Simulation summary

Crystal  Symmetry  System  Theory  Result
SiC2N4  Pn-3m  Cu substituting for Si, 1 in 4  LDA  total spin moment per cell 2.909 μ_B; largest local magnetic moment (spin contribution) 0.663 μ_B
Ge2BiInTe5  P3m1  neutral Ge-on-In antisite, 36-atom cell  r2SCAN+rVV10  mean outward relaxation of the nearest neighbours around the defect -0.025 angstrom; largest displacement of a host atom 0.242 angstrom
AlZn2Ca5  No. 69  neutral zinc on the aluminum site, 32-atom cell  PBEsol  density of states within about 0.4 eV of the Fermi energy 0.900 states/eV per atom
Zn3Ni2PtZr3 (10-10) surface  No. 189  18.0 Å film  r2SCAN  work function Φ 3.79 eV
Na2MgSnSe4  I-4  (100) surface, 17.2 Å film  HSE06  ionisation energy 6.49 eV
MgAg2SnTe4  I-4  Si substituting for Sn, 1 in 5  r2SCAN  a-axis length 6.467 angstrom; lattice parameter c 12.68 angstrom; average distance from the dopant site to its 4 nearest neighbors 2.546 angstrom; ΔV_atom/V_atom -1.457 %
Fe3LaGe2  No. 194  neutral interstitial nitrogen atom, 36-atom cell  HSE12  density of states within about 0.4 eV of the Fermi energy 0.333 states/eV per atom; spin polarization around the Fermi energy -16.42 %; largest local magnetic moment (spin contribution) 3.163 μ_B
InYGeS4  No. 4  zirconium incorporated on the yttrium sublattice, 1 in 4  r2SCAN  energy of substitution 2.15 eV